Calculated properties

1. FeMnNi$_{2}$ in P4/mmm, No. 123: DFT (PBEsol) electronic density of states near the Fermi level (within about 0.4 eV) 1.259 states/eV per atom, spin polarization near the Fermi level 10.40 %, maximum spin magnetic moment on a single atom 2.542 μ_B
2. WMoO4 in Cmmm: r2SCAN meta-GGA electronic density of states near the Fermi level (within about 0.4 eV) 0.323 states/eV per atom